First-principles data

| formula | system | theory | remark | impurity segregation energy from substitutional solution in bulk iridium, energetically most favourable site (negative if bound) [eV] |
|---|---|---|---|---|
| Si at the Σ9 symmetric tilt grain boundary with [1-10] tilt axis and (221) habit plane in fcc Ir | areal solute density 1/0.89 nm⁻² | PBEsol | the same calculation in r2SCAN missed its lab check | -0.59 |